LiAgSe in R-3m, no. 166 | r2SCAN with spin-orbit coupling | E_inv (r2SCAN, negative for inverted bands) -0.19 eV
scandium sesquitelluride (Sc2Te3) in C2/m, no. 12 | r2SCAN with spin-orbit coupling | E_inv (r2SCAN, negative for inverted bands) -0.08 eV
Ru3Sn4Sb3 in Im-3m, no. 229 | r2SCAN with spin-orbit coupling | E_inv (r2SCAN, negative for inverted bands) 0.60 eV
chalcopyrite ZnGeSb2 | r2SCAN with spin-orbit coupling | E_inv (r2SCAN, negative for inverted bands) 0.05 eV
thallium bismuth diselenide (TlBiSe2) in Fd-3m, no. 227 | r2SCAN with spin-orbit coupling | E_inv (r2SCAN, negative for inverted bands) -0.51 eV
Pb6S5 in C2/m | r2SCAN with spin-orbit coupling | E_inv (r2SCAN, negative for inverted bands) -0.33 eV
Pb3MgSe2S2 in I4/mmm, no. 139 | r2SCAN with spin-orbit coupling | E_inv (r2SCAN, negative for inverted bands) 0.10 eV
dibismuth tritelluride (Bi2Te3) in C2/m, no. 12 | r2SCAN with spin-orbit coupling | E_inv (r2SCAN, negative for inverted bands) 0.22 eV
BaB6 in Pm-3m | r2SCAN with spin-orbit coupling | E_inv (r2SCAN, negative for inverted bands) 0.03 eV